Relaxed structures from a DFT study of Nb on Si's site at the Si core of the Frank partial of vacancy type in SiC (P63mc)

They can include metastable forms and reference structures, such as a clean host or a free molecule. Learned potentials proposed many of the starting structures, and made any amorphous part.

The defect in the dipole's cell (C360NbSi359, charge -2, net moment 1 μB), relaxed in r2SCAN:
720
Lattice="15.9459 -19.0004 0.0069 16.0182 19.0004 0.1043 0 0 12.3107" pbc="T T T"
C 15.936 -9.073 0.032
Si 19.473 -8.433 0.046
C 14.196 -6.488 0.046
C 21.252 -8.997 0.051
Si 24.798 -8.036 0.069
C 19.479 -6.547 0.061
C 24.8 -6.167 0.07
Si 15.982 -5.928 0.059
Si 21.235 -5.863 0.065
C 16.03 -4.059 0.086
C 21.248 -4.003 0.076
C 10.708 -3.708 0.061
Si 17.796 -3.433 0.085
Si 12.549 -3.336 0.09
C 17.869 -1.563 0.106
Si 16.132 -0.933 0.124
Si 21.342 -0.898 0.086
C 16.111 0.931 0.14
C 21.238 0.921 0.102
Si 19.525 1.548 0.112
C 8.985 2.864 0.115
C 14.287 3.411 0.139
C 19.48 3.423 0.104
Si 10.73 3.746 0.143
Si 21.246 3.977 0.088
Si 16.029 4.056 0.121
C 10.687 5.605 0.109
Si 7.117 5.747 0.065
C 16.007 5.931 0.104
Si 12.457 6.376 0.108
Si 17.772 6.568 0.095
C 7.128 7.654 0.065
C 12.467 8.254 0.092
C 17.767 8.463 0.083
Si 10.66 8.685 0.085
Si 15.993 9.077 0.085
C 10.663 10.565 0.071
C 12.688 -1.511 0.164
Si 10.979 -0.87 0.219
Si 14.382 1.55 0.174
C 11.038 0.919 0.276
Si 9.219 1.022 0.388
Si 6.353 0.229 1.226
C 7.998 -3.32 1.409
Si 4.457 -2.308 1.429
C 4.494 -0.358 1.357
C 25.336 0.352 1.398
C 16.787 -16.754 1.491
C 18.62 -14.201 1.528
C 13.235 -14.04 1.522
Si 15.029 -13.491 1.528
C 15.044 -11.57 1.549
C 9.73 -11.105 1.53
Si 13.284 -10.827 1.546
C 7.945 -8.391 1.509
Si 11.513 -8.15 1.544
C 6.166 -5.677 1.483
Si 7.97 -5.228 1.467
C 2.631 -2.904 1.461
Si 24.224 -1.119 1.525
Si 0.79 0.322 1.455
C 6.349 2.285 1.482
Si 2.663 2.876 1.482
Si 20.406 -13.518 1.551
C 20.402 -11.588 1.575
Si 18.608 -10.995 1.564
C 18.599 -9.095 1.58
C 13.266 -8.931 1.558
C 23.924 -8.747 1.605
Si 16.83 -8.455 1.576
Si 22.118 -8.303 1.595
C 16.845 -6.566 1.595
C 22.116 -6.437 1.604
C 11.52 -6.266 1.557
Si 18.612 -5.932 1.602
Si 13.339 -5.832 1.586
Si 23.863 -5.705 1.608
C 18.648 -4.062 1.621
C 13.397 -3.983 1.624
C 23.839 -3.888 1.61
Si 15.183 -3.416 1.629
Si 20.401 -3.395 1.618
Si 9.817 -3.013 1.603
Si 25.496 -2.98 1.603
C 29.114 -2.935 1.603
C 20.492 -1.54 1.634
Si 18.732 -0.928 1.645
C 30.904 -0.307 1.587
Si 27.204 0.525 1.574
Si 22.156 1.498 1.639
C 27.371 2.512 1.602
Si 29.183 3.022 1.607
Si 8.036 3.307 1.629
C 22.066 3.366 1.626
Si 23.857 3.773 1.61
Si 18.639 4.053 1.645
C 8.029 5.218 1.616
C 23.928 5.638 1.615
C 13.369 5.842 1.649
C 18.638 5.932 1.634
Si 25.75 5.984 1.628
Si 9.776 6.099 1.64
Si 15.126 6.536 1.642
Si 20.419 6.498 1.627
C 9.797 7.982 1.626
Si 7.982 8.377 1.606
C 15.122 8.423 1.627
C 20.417 8.387 1.619
Si 23.994 8.713 1.622
Si 13.329 8.943 1.628
Si 18.657 9.072 1.62
C 13.319 10.842 1.614
C 18.642 10.974 1.609
Si 11.51 11.305 1.609
Si 22.203 11.409 1.607
Si 16.859 11.632 1.609
C 11.496 13.218 1.603
C 16.843 13.554 1.598
Si 13.218 14.093 1.602
Si 18.64 14.171 1.588
Si 14.974 16.756 1.586
C 15.273 -1.553 1.665
Si 13.549 -0.914 1.698
C 13.559 0.927 1.725
C 18.671 0.932 1.655
Si 16.946 1.562 1.673
C 11.674 3.322 1.692
C 16.886 3.441 1.66
Si 13.407 3.99 1.676
C 9.948 -1.18 1.788
Si 11.823 1.507 1.788
C 8.762 -0.071 2.038
C 7.282 -0.563 2.608
Si 7.181 -2.513 2.903
Si 3.566 0.304 2.932
C 14.043 -16.693 3.041
Si 15.871 -16.101 3.037
Si 8.847 -7.855 3.048
C 8.833 -5.952 3.024
Si 5.314 -4.951 3.015
C 5.347 -3.005 2.977
C 1.724 -0.326 2.979
C 3.588 2.236 3.01
Si 5.403 2.907 3.031
C 15.916 -14.174 3.062
Si 17.712 -13.557 3.07
Si 12.373 -13.312 3.064
C 17.719 -11.637 3.097
C 12.383 -11.389 3.08
Si 15.942 -10.97 3.092
Si 21.265 -10.884 3.122
Si 10.634 -10.579 3.071
C 15.936 -9.073 3.108
C 21.252 -8.997 3.129
C 10.6 -8.68 3.077
Si 14.178 -8.367 3.102
Si 19.475 -8.43 3.123
Si 24.798 -8.036 3.146
C 14.196 -6.488 3.123
C 19.484 -6.541 3.139
C 24.799 -6.168 3.146
Si 15.983 -5.928 3.136
Si 21.241 -5.854 3.144
Si 10.661 -5.574 3.095
Si 26.52 -5.258 3.149
C 10.708 -3.708 3.138
C 26.491 -3.33 3.149
Si 28.162 -2.323 3.143
C 28.064 -0.274 3.139
Si 29.959 0.352 3.131
Nb 24.508 1.07 3.146
C 5.384 4.871 3.082
Si 7.117 5.747 3.143
C 7.127 7.654 3.142
C 10.663 10.565 3.149
C 21.304 10.842 3.147
Si 19.54 11.582 3.145
C 14.149 13.494 3.141
C 19.53 13.504 3.129
Si 15.93 14.188 3.135
C 15.908 16.115 3.123
Si 17.729 16.749 3.104
C 16.03 -4.058 3.163
C 21.263 -3.984 3.155
Si 17.797 -3.432 3.163
Si 12.549 -3.336 3.167
Si 23.007 -3.287 3.151
C 17.869 -1.562 3.183
C 12.688 -1.51 3.241
C 23.198 -1.355 3.155
Si 16.132 -0.932 3.202
Si 21.354 -0.884 3.171
C 16.11 0.932 3.219
C 21.228 0.932 3.189
Si 19.514 1.554 3.194
C 8.985 2.864 3.192
C 24.659 3.134 3.161
Si 26.517 3.261 3.156
C 14.287 3.411 3.218
C 19.476 3.426 3.186
Si 10.731 3.746 3.22
Si 21.243 3.977 3.177
Si 16.029 4.056 3.2
C 26.598 5.226 3.163
C 10.687 5.605 3.186
C 21.272 5.847 3.168
C 16.007 5.931 3.182
Si 23.077 6.311 3.162
Si 12.457 6.376 3.185
Si 17.773 6.568 3.174
C 23.076 8.196 3.16
C 12.467 8.254 3.17
C 17.767 8.463 3.162
Si 10.66 8.685 3.163
Si 21.323 8.946 3.157
Si 15.993 9.077 3.163
C 15.974 10.981 3.151
Si 14.175 11.555 3.15
Si 10.979 -0.87 3.297
Si 14.382 1.551 3.252
C 11.038 0.919 3.353
Si 9.219 1.022 3.466
Si 6.353 0.229 4.303
C 4.494 -0.358 4.434
Si 7.97 -5.228 4.544
C 7.998 -3.32 4.486
C 2.631 -2.904 4.538
Si 4.457 -2.308 4.506
Si 0.79 0.322 4.531
C 16.787 -16.754 4.568
C 18.62 -14.201 4.605
C 13.235 -14.039 4.6
Si 15.029 -13.491 4.604
Si 20.406 -13.518 4.628
C 15.044 -11.57 4.626
C 9.731 -11.105 4.607
Si 18.608 -10.995 4.641
Si 13.284 -10.827 4.621
C 13.266 -8.931 4.634
C 7.945 -8.391 4.586
Si 11.513 -8.15 4.62
C 11.52 -6.266 4.634
C 6.165 -5.677 4.56
C 6.349 2.285 4.559
Si 2.663 2.876 4.559
C 20.402 -11.588 4.653
C 18.599 -9.095 4.656
C 23.924 -8.747 4.682
Si 16.83 -8.455 4.652
Si 22.118 -8.303 4.672
C 16.845 -6.566 4.672
C 22.116 -6.437 4.682
Si 18.612 -5.932 4.68
Si 13.339 -5.832 4.663
Si 23.863 -5.705 4.684
C 18.648 -4.062 4.697
C 13.397 -3.982 4.702
C 23.839 -3.888 4.69
Si 15.183 -3.416 4.706
Si 20.401 -3.395 4.697
Si 9.817 -3.013 4.681
Si 25.496 -2.979 4.695
C 29.114 -2.935 4.68
C 15.273 -1.553 4.742
C 20.491 -1.54 4.708
Si 18.732 -0.928 4.72
C 30.904 -0.307 4.663
Si 27.205 0.525 4.712
C 18.67 0.932 4.736
Si 22.165 1.495 4.74
C 27.372 2.512 4.702
Si 29.183 3.023 4.692
Si 8.036 3.307 4.706
C 16.886 3.441 4.74
C 22.069 3.364 4.724
Si 23.858 3.776 4.715
Si 18.639 4.053 4.728
C 8.029 5.218 4.693
C 23.928 5.64 4.708
C 13.369 5.842 4.727
C 18.638 5.932 4.715
Si 25.75 5.985 4.703
Si 9.776 6.099 4.718
Si 15.126 6.536 4.72
Si 20.419 6.498 4.709
C 9.797 7.982 4.704
Si 7.982 8.377 4.684
C 15.122 8.423 4.705
C 20.417 8.387 4.698
Si 23.994 8.713 4.699
Si 13.329 8.943 4.705
Si 18.657 9.072 4.698
C 13.319 10.843 4.691
C 18.642 10.974 4.687
Si 11.51 11.305 4.687
Si 22.203 11.409 4.684
Si 16.859 11.632 4.687
C 11.496 13.218 4.681
C 16.843 13.554 4.675
Si 13.218 14.093 4.679
Si 18.64 14.171 4.665
Si 14.974 16.756 4.663
Si 24.223 -1.117 4.779
Si 13.549 -0.914 4.776
C 13.559 0.927 4.804
Si 16.946 1.562 4.753
C 11.674 3.322 4.77
Si 13.407 3.99 4.754
C 9.948 -1.18 4.866
C 25.34 0.352 4.89
Si 11.823 1.507 4.866
C 8.762 -0.071 5.115
C 7.282 -0.563 5.686
Si 7.181 -2.513 5.98
Si 3.566 0.304 6.009
C 14.051 -16.693 6.119
Si 15.874 -16.1 6.114
C 15.918 -14.172 6.139
Si 17.713 -13.556 6.148
Si 12.38 -13.302 6.142
Si 10.636 -10.575 6.148
Si 8.847 -7.854 6.125
C 8.833 -5.952 6.101
Si 5.314 -4.951 6.092
C 5.347 -3.005 6.054
C 1.725 -0.326 6.056
C 3.589 2.237 6.088
Si 5.403 2.907 6.108
C 17.719 -11.636 6.174
C 12.387 -11.383 6.158
Si 15.942 -10.969 6.169
Si 21.265 -10.884 6.2
C 15.936 -9.073 6.185
C 21.252 -8.997 6.206
C 10.601 -8.679 6.153
Si 14.178 -8.366 6.179
Si 19.473 -8.433 6.201
Si 24.798 -8.035 6.223
C 14.196 -6.487 6.2
C 19.479 -6.547 6.217
C 24.8 -6.167 6.223
Si 15.982 -5.928 6.213
Si 21.235 -5.863 6.223
Si 10.661 -5.574 6.172
Si 26.522 -5.255 6.229
C 16.03 -4.059 6.24
C 21.248 -4.003 6.235
C 10.708 -3.708 6.216
Si 17.796 -3.433 6.24
Si 12.549 -3.336 6.244
Si 22.984 -3.315 6.239
C 26.498 -3.332 6.231
Si 28.169 -2.322 6.224
C 28.108 -0.275 6.231
Si 29.974 0.351 6.215
C 24.708 3.096 6.244
Si 26.541 3.316 6.238
C 5.384 4.871 6.159
C 26.606 5.248 6.242
Si 7.117 5.747 6.22
Si 23.075 6.321 6.243
C 7.127 7.654 6.22
C 23.076 8.203 6.238
C 12.467 8.254 6.247
C 17.767 8.463 6.24
Si 10.66 8.685 6.241
Si 21.322 8.949 6.236
Si 15.993 9.077 6.241
C 10.663 10.565 6.226
C 21.304 10.844 6.225
C 15.974 10.981 6.229
Si 14.175 11.555 6.228
Si 19.54 11.583 6.223
C 14.149 13.494 6.219
C 19.53 13.505 6.207
Si 15.93 14.188 6.213
C 15.908 16.115 6.2
Si 17.73 16.75 6.181
C 17.869 -1.563 6.259
C 12.688 -1.511 6.318
C 23.13 -1.434 6.26
Si 16.132 -0.933 6.279
Si 21.341 -0.898 6.255
C 16.111 0.931 6.298
C 21.238 0.92 6.273
Si 24.434 1.255 6.329
Si 19.526 1.547 6.274
Si 14.382 1.55 6.33
C 8.985 2.864 6.27
C 14.287 3.411 6.296
C 19.48 3.422 6.268
Si 10.73 3.746 6.298
Si 21.248 3.975 6.264
Si 16.029 4.056 6.279
C 10.687 5.605 6.264
C 21.273 5.847 6.251
C 16.007 5.931 6.26
Si 12.457 6.376 6.263
Si 17.772 6.568 6.253
Si 10.979 -0.87 6.374
C 11.038 0.919 6.431
Si 9.219 1.022 6.543
Si 6.353 0.229 7.381
C 4.495 -0.358 7.512
C 16.79 -16.753 7.646
C 6.166 -5.676 7.638
Si 7.971 -5.227 7.622
C 7.999 -3.32 7.564
C 2.631 -2.903 7.616
Si 4.458 -2.307 7.583
Si 0.795 0.322 7.61
C 6.349 2.285 7.637
Si 2.664 2.877 7.637
C 18.621 -14.2 7.683
C 13.24 -14.034 7.677
Si 15.033 -13.488 7.682
Si 20.406 -13.518 7.706
C 15.046 -11.568 7.704
C 20.403 -11.588 7.73
C 9.733 -11.096 7.686
Si 18.608 -10.996 7.719
Si 13.287 -10.822 7.699
C 18.598 -9.097 7.734
C 13.267 -8.928 7.712
Si 16.829 -8.456 7.73
C 7.946 -8.388 7.665
Si 11.513 -8.149 7.698
C 11.519 -6.265 7.712
Si 13.339 -5.832 7.741
C 30.916 -0.307 7.743
Si 18.64 14.172 7.743
Si 14.977 16.756 7.742
C 23.925 -8.747 7.76
Si 22.119 -8.303 7.75
C 16.843 -6.567 7.75
C 22.118 -6.439 7.76
Si 18.609 -5.934 7.758
Si 23.867 -5.706 7.764
C 18.643 -4.065 7.776
C 13.397 -3.983 7.779
C 23.845 -3.893 7.769
Si 15.182 -3.417 7.784
Si 20.395 -3.399 7.776
Si 9.817 -3.013 7.758
Si 25.488 -2.951 7.766
C 29.119 -2.937 7.76
C 15.273 -1.553 7.819
C 20.479 -1.546 7.79
Si 24.222 -1.059 7.785
Si 18.728 -0.931 7.801
C 25.316 0.464 7.808
Si 27.201 0.529 7.773
C 18.675 0.929 7.814
Si 22.23 1.475 7.797
Si 16.951 1.562 7.831
C 27.381 2.525 7.771
Si 29.19 3.025 7.766
Si 8.036 3.307 7.784
C 11.674 3.322 7.847
C 22.102 3.349 7.792
C 16.887 3.44 7.818
Si 23.888 3.794 7.784
Si 13.406 3.99 7.832
Si 18.641 4.05 7.806
C 8.029 5.218 7.771
C 23.935 5.651 7.78
C 13.368 5.842 7.805
C 18.637 5.931 7.793
Si 25.756 5.999 7.783
Si 9.776 6.098 7.795
Si 15.125 6.536 7.797
Si 20.418 6.499 7.787
C 9.797 7.982 7.781
Si 7.982 8.376 7.761
C 15.122 8.423 7.783
C 20.416 8.388 7.776
Si 23.994 8.717 7.777
Si 13.329 8.943 7.783
Si 18.657 9.073 7.776
C 13.319 10.842 7.769
C 18.642 10.974 7.764
Si 11.51 11.305 7.765
Si 22.203 11.411 7.762
Si 16.859 11.632 7.765
C 11.497 13.217 7.76
C 16.843 13.554 7.752
Si 13.219 14.093 7.758
C 9.948 -1.18 7.944
Si 13.548 -0.915 7.853
C 13.559 0.927 7.881
Si 11.823 1.507 7.943
C 8.762 -0.071 8.193
C 7.282 -0.563 8.764
C 5.347 -3.005 9.132
Si 7.181 -2.513 9.058
C 1.729 -0.326 9.134
Si 3.568 0.304 9.087
C 14.053 -16.692 9.196
Si 15.876 -16.1 9.192
C 15.918 -14.171 9.217
Si 17.713 -13.556 9.226
Si 12.386 -13.295 9.22
C 12.39 -11.378 9.235
Si 15.943 -10.969 9.247
Si 10.638 -10.572 9.227
C 10.602 -8.676 9.232
Si 8.848 -7.853 9.203
C 8.833 -5.951 9.179
Si 5.314 -4.95 9.17
C 3.59 2.237 9.166
Si 5.404 2.907 9.186
C 5.384 4.871 9.237
C 17.72 -11.636 9.252
Si 21.265 -10.884 9.277
C 15.936 -9.073 9.264
C 21.252 -8.997 9.284
Si 14.177 -8.366 9.258
Si 19.473 -8.433 9.279
Si 24.8 -8.037 9.301
C 14.195 -6.487 9.278
C 19.48 -6.547 9.294
C 24.802 -6.17 9.302
Si 15.981 -5.929 9.291
Si 21.236 -5.862 9.299
Si 10.661 -5.574 9.25
Si 26.521 -5.252 9.304
C 16.028 -4.059 9.318
C 21.251 -4.002 9.311
C 10.709 -3.708 9.294
Si 17.793 -3.434 9.318
Si 12.549 -3.336 9.322
Si 22.991 -3.308 9.306
C 26.493 -3.326 9.304
Si 28.167 -2.322 9.298
C 17.864 -1.565 9.338
C 23.148 -1.427 9.31
Si 21.35 -0.898 9.326
C 28.103 -0.273 9.295
Si 29.974 0.351 9.287
C 21.257 0.917 9.343
Si 24.463 1.274 9.294
Si 19.539 1.542 9.349
C 8.985 2.864 9.348
C 24.723 3.118 9.313
Si 26.548 3.324 9.31
C 19.488 3.419 9.341
Si 21.26 3.964 9.33
C 26.613 5.259 9.319
C 10.687 5.605 9.341
Si 7.117 5.747 9.298
C 21.276 5.841 9.323
C 16.006 5.931 9.337
Si 23.076 6.322 9.317
Si 12.457 6.376 9.341
Si 17.771 6.568 9.329
C 7.128 7.654 9.298
C 23.075 8.204 9.315
C 12.468 8.254 9.325
C 17.766 8.463 9.317
Si 10.66 8.684 9.318
Si 21.322 8.951 9.313
Si 15.992 9.077 9.319
C 10.664 10.563 9.304
C 21.304 10.845 9.303
C 15.975 10.981 9.306
Si 14.175 11.554 9.306
Si 19.54 11.583 9.301
C 14.15 13.493 9.297
C 19.53 13.505 9.285
Si 15.931 14.188 9.291
C 15.911 16.115 9.279
Si 17.731 16.75 9.26
C 12.688 -1.511 9.396
Si 16.13 -0.933 9.357
C 16.111 0.931 9.374
Si 14.382 1.55 9.407
C 14.286 3.411 9.373
Si 10.73 3.746 9.376
Si 16.028 4.056 9.355
Si 10.979 -0.87 9.452
C 11.038 0.918 9.509
Si 9.219 1.022 9.621
Si 6.353 0.229 10.459
C 7.999 -3.32 10.642
C 4.495 -0.358 10.591
C 16.79 -16.753 10.724
C 7.946 -8.388 10.742
C 6.166 -5.676 10.716
Si 7.971 -5.228 10.7
C 2.631 -2.903 10.694
Si 4.458 -2.307 10.662
Si 0.795 0.322 10.687
C 6.349 2.285 10.715
Si 2.664 2.877 10.714
C 18.621 -14.2 10.761
C 13.24 -14.034 10.755
Si 15.033 -13.488 10.761
Si 20.406 -13.518 10.784
C 15.046 -11.568 10.782
C 20.403 -11.588 10.808
C 9.733 -11.096 10.763
Si 18.608 -10.996 10.797
Si 13.287 -10.822 10.778
C 18.598 -9.097 10.812
C 13.267 -8.928 10.791
C 23.925 -8.747 10.838
Si 16.829 -8.456 10.808
Si 22.119 -8.304 10.827
Si 11.513 -8.149 10.777
C 16.843 -6.567 10.828
C 22.118 -6.439 10.837
C 11.519 -6.265 10.79
Si 18.609 -5.934 10.835
Si 13.339 -5.832 10.819
Si 23.867 -5.706 10.839
C 23.845 -3.893 10.843
Si 9.817 -3.013 10.836
Si 25.488 -2.953 10.843
C 29.119 -2.937 10.835
Si 24.222 -1.061 10.829
C 30.916 -0.307 10.817
C 25.314 0.463 10.788
Si 27.2 0.529 10.823
C 27.38 2.525 10.844
Si 29.19 3.025 10.844
Si 23.887 3.794 10.847
C 8.029 5.218 10.849
Si 7.982 8.376 10.839
C 13.319 10.842 10.847
C 18.642 10.974 10.842
Si 11.51 11.304 10.841
Si 22.203 11.411 10.84
Si 16.859 11.632 10.842
C 11.497 13.217 10.835
C 16.843 13.554 10.831
Si 13.219 14.093 10.834
Si 18.64 14.172 10.821
Si 14.977 16.756 10.818
C 18.643 -4.065 10.853
C 13.397 -3.983 10.858
Si 15.182 -3.417 10.862
Si 20.395 -3.399 10.85
C 15.273 -1.553 10.898
C 20.479 -1.546 10.862
Si 13.548 -0.915 10.932
Si 18.728 -0.931 10.874
C 18.675 0.929 10.888
Si 22.222 1.478 10.89
Si 16.951 1.562 10.906
Si 8.036 3.307 10.862
C 11.674 3.322 10.925
C 16.887 3.44 10.892
C 22.101 3.35 10.869
Si 13.406 3.99 10.909
Si 18.64 4.05 10.877
C 23.935 5.651 10.853
C 13.369 5.842 10.883
C 18.637 5.931 10.867
Si 25.756 5.999 10.858
Si 9.776 6.098 10.873
Si 15.125 6.536 10.875
Si 20.418 6.499 10.858
C 9.797 7.982 10.859
C 15.122 8.423 10.86
C 20.416 8.388 10.851
Si 23.994 8.717 10.854
Si 13.329 8.943 10.861
Si 18.657 9.073 10.853
C 9.949 -1.18 11.021
C 13.559 0.927 10.959
Si 11.823 1.507 11.021
C 8.762 -0.071 11.271
C 7.282 -0.563 11.842
Si 7.181 -2.513 12.136
Si 5.314 -4.951 12.248
C 5.347 -3.005 12.21
C 1.725 -0.326 12.213
Si 3.566 0.304 12.165
C 3.589 2.237 12.244
C 14.051 -16.693 12.273
Si 15.874 -16.101 12.27
C 15.918 -14.172 12.295
Si 17.713 -13.557 12.304
Si 12.38 -13.302 12.297
C 17.719 -11.636 12.33
C 12.386 -11.383 12.313
Si 15.942 -10.97 12.326
Si 10.636 -10.576 12.306
C 10.601 -8.679 12.311
Si 14.178 -8.366 12.336
Si 8.847 -7.854 12.281
C 8.833 -5.952 12.257
Si 10.661 -5.574 12.328
Si 24.44 1.254 12.264
Si 5.403 2.907 12.264
C 5.384 4.871 12.315
Si 17.73 16.75 12.338
Si 21.265 -10.884 12.355
Si 26.523 -5.256 12.379
Si 22.984 -3.315 12.374
C 26.499 -3.333 12.377
Si 28.169 -2.322 12.372
C 23.129 -1.434 12.359
C 28.107 -0.275 12.359
Si 29.974 0.351 12.358
C 24.706 3.094 12.383
Si 26.541 3.315 12.383
C 26.605 5.247 12.395
C 21.273 5.848 12.396
Si 23.076 6.32 12.392
C 23.076 8.202 12.392
Si 21.322 8.949 12.389
C 21.304 10.844 12.38
C 15.974 10.981 12.384
Si 14.175 11.555 12.383
Si 19.54 11.583 12.378
C 14.149 13.494 12.374
C 19.53 13.505 12.362
Si 15.93 14.188 12.368
C 15.908 16.115 12.357
